Compound; Space group; Case; Theory; Result
HfTi3Si4; Pmmm; +1% biaxial strain in the (001) plane, other dimensions held; DFT (PBE); "average nearest-neighbor distance 2.658 angstrom; shortest Hf nearest-neighbour distance 2.728 angstrom; maximum first-shell Hf–neighbour separation r_max 2.930 angstrom"
C15 ZrV2; -; on the lattice of ZrMo2; DFT (PBE); "average nearest-neighbor distance 2.844 angstrom; ⟨d_NN⟩ (V site, 6-fold coordination) 2.689 angstrom"
La2ScTaO7; Cmmm, orthorhombic; on the lattice of La2LuTaO7; DFT (PBE); "average nearest-neighbor distance 2.160 angstrom; ⟨d_NN⟩ (Sc site, 8-fold coordination) 2.491 angstrom"
CsPbBr3; Pm-3m, cubic; on the lattice of CsPbI3; DFT (PBEsol); "average nearest-neighbor distance 3.389 angstrom; ⟨d_NN⟩ (Br site, 2-fold coordination) 3.130 angstrom"
H4SnN2F2; C2/m, monoclinic; +2.25% shear strain between [001] and [010]; r2SCAN+D3(BJ); "average nearest-neighbor distance 1.310 angstrom; shortest Sn nearest-neighbour distance 2.021 angstrom; maximum first-shell Sn–neighbour separation r_max 2.152 angstrom"
ReMoO6; Pmm2; -4.5% uniaxial strain along [010], other dimensions held; DFT (PBEsol); "average nearest-neighbor distance 1.812 angstrom; shortest Mo nearest-neighbour distance 1.739 angstrom; maximum first-shell Mo–neighbour separation r_max 2.063 angstrom"
WReO6; P21/m; on the lattice of WMoO6; rev-vdW-DF2; "average nearest-neighbor distance 1.823 angstrom; ⟨d_NN⟩ (Re site, 5-fold coordination) 1.893 angstrom"
InScN2; P-4m2, tetragonal; on the lattice of GaScN2; DFT (PBEsol); "average nearest-neighbor distance 2.009 angstrom; ⟨d_NN⟩ (In site, 4-fold coordination) 2.058 angstrom"
PbMgSSe; P-6m2; on the lattice of PbCdSSe; rev-vdW-DF2; "average nearest-neighbor distance 2.599 angstrom; ⟨d_NN⟩ (Mg site, 4-fold coordination) 2.695 angstrom"
Mg2Zn3Se5; R3m, rhombohedral; on the lattice of Mg2Zn3S5; DFT (PBEsol); "average nearest-neighbor distance 2.357 angstrom; ⟨d_NN⟩ (Se site, 4-fold coordination) 2.371 angstrom"
MoZn3; Pm-3m, cubic; on the lattice of TiZn3; DFT (PBE); "average nearest-neighbor distance 2.773 angstrom; ⟨d_NN⟩ (Mo site, 12-fold coordination) 2.773 angstrom"
SnGeO2; P4/nmm, tetragonal; +1.6% biaxial strain in the (001) plane, other dimensions held; rev-vdW-DF2; "average nearest-neighbor distance 2.181 angstrom; shortest O nearest-neighbour distance 2.128 angstrom; maximum first-shell O–neighbour separation r_max 2.235 angstrom"